Compound  System  Theory  Remark  Mean bond length of Te [Å]  Effective coordination number of Te  Mean bond length of Ti [Å]  Effective coordination number of Ti
TiO₂ (brookite, 4 Te in place of Ti per 8 f.u. cell)  one special quasirandom structure, stress-free, space group P1  r2SCAN+rVV10  not checked against measurements; the brookite cell's phonons weren't tested  1.975  3.9  1.936  5.4